Calculated properties

D023 MnPd3 (I4/mmm) was studied in r2SCAN, where its density equals 10.44 g/cm^3, its energy above the convex hull of competing phases equals -4 meV/atom, its atomisation energy per atom equals 4.24 eV/atom and its density of states at the Fermi level equals 0.77 per eV per atom. Y3N2H3 (R-3m, rhombohedral) was studied in SCAN, where its density equals 5.42 g/cm^3 and its density of states at the Fermi level equals 0.02 per eV per atom.